When La2RhGa10 in I4/mmm is calculated with r2SCAN, the bulk modulus is 82 GPa.
We ran r2SCAN on La2Rh3Si in R-3m, no. 166 and found that its absorption of a small sphere in water (400 to 700 nm) is 14 μm²/μm³ and its absorption of a small sphere in water (700 to 1350 nm) is 5.0 μm²/μm³.